First-principles data

| crystal | space group | case | method | surface formation energy [J m-2] |
|---|---|---|---|---|
| PbB2O4 | P21/c | (100) surface | r2SCAN meta-GGA | 0.44 |
| Cu3ZnAlSnO6(100) slab | C2 | - | r2SCAN meta-GGA | 0.88 |